First-principles data

K2AgSbBr6 (space group Fm-3m) by r²SCAN => theoretical smallest direct gap 2.201 eV